With PET-MAD-S 1.6 (machine-learned potential), we obtain for MgCu₆Zn₆ (P6/mmm) an E_f of -0.1 eV atom⁻¹.

Calculations on LaRhP (I41md) with MS-PBEl (remark: doubtful: it includes the strain energy of another functional's geometry) yield an E_f of -1.2 eV atom⁻¹.

With r2SCAN-L, we obtain for SrSb2 (P21/m) (remark: doubtful: it includes the strain energy of another functional's geometry) an E_f of -0.7 eV atom⁻¹.

Calculations on CuPdAu₇ (P312) with PET-OMAD-S (machine-learned potential) yield an E_f of 0.0 eV atom⁻¹.

Calculations on HfTa₂AlC₂ (P6₃/mmc) with DFT-HSE06 yield an E_f of -0.8 eV atom⁻¹.

With PET-OMAD-S (machine-learned potential), we obtain for CaIrSn3 (I4mm) an E_f of -0.4 eV atom⁻¹.

Calculations on a sheet of Ge4SSe3 (Cmc21) (1 layer) with rev-vdW-DF2 yield an E_f of -0.2 eV atom⁻¹.

With DFT (LDA), we obtain for MgRh₂Zn₂ (P4/mbm) (remark: doubtful: it includes the strain energy of another functional's geometry) an E_f of -0.4 eV atom⁻¹.

Calculations on Y2ZrRh3 (P-3m1) with MS-B86bl (remark: doubtful: it includes the strain energy of another functional's geometry) yield an E_f of -0.8 eV atom⁻¹.

Calculations on Cd₃Zn₃Te₃SSe₂ (Cm) with DFT-r2SCAN yield an E_f of -0.6 eV atom⁻¹.

Calculations on ScGeTe (P4/nmm) with DFT-PBEsol yield an E_f of -0.9 eV atom⁻¹.

With DFT (LDA), we obtain for SrMgGa (Pnma) (remark: doubtful: it includes the strain energy of another functional's geometry) an E_f of -0.3 eV atom⁻¹.

Calculations on Ba₂Au₆AgZn (C2/m) with DFT-PBEsol yield an E_f of -0.4 eV atom⁻¹.

With MACE-MPA-0 (machine-learned potential), we obtain for VNi₂Al (Fm3̄m) an E_f of -0.4 eV atom⁻¹.

With r2SCAN+rVV10, we obtain for HfZrFe₂Cu (Cc) an E_f of 0.1 eV atom⁻¹.

Calculations on BaPb₂Zr₃O₉ (C2) with DFT-HSE06 yield an E_f of -2.9 eV atom⁻¹.